DFT results

Task: estimate the GGA-PBE result for Ti$_{2}$CSi (space group Pmmn).
Answer: cell volume per atom 13.3 Å^3/atom